| Formula | System | Method | Length of the developing hydrogen–bromine bond [Å] | Mayer's bond order for the nascent hydrogen-bromine bond |
|---|---|---|---|---|
| transition state for the gas-phase silylation reaction BBr3 + SiHCl3 → BBr2SiCl3 + HBr | singlet pathway | ωB97X-D3(BJ) | 1.62 | 0.48 |